Simulation summary

At the r2SCAN meta-GGA level, H at an interstitial site in amorphous In-Si oxide (In:Si = 14:1 at. ratio) (152-atom supercell, sample 1) (remark: a learned potential made the glass; not checked against measurements) shows a mean energy over all O sites relative to the most stable form found, charge +1 of 0.86 eV and a site-to-site energy standard deviation over all O sites, charge +1 of 0.40 eV.